Computed values

Task: estimate the r²SCAN result for NiPt₂Fe (#123).
Answer: volume 14 Å^3/atom

Q: What does r²SCAN give for Be3ZnSe4 (P-43m) (at 4 GPa)?
A: The volume is 18 Å^3/atom.

Task: estimate the r2SCAN+D3(BJ) result for 1T-SnS₂ (-3% biaxial strain in the (0001) plane).
Answer: volume 22 Å^3/atom

Q: What does PET-MAD-S 1.6 (machine-learned potential) give for Nb3Cu (Cmmm)?
A: The volume is 17 Å^3/atom.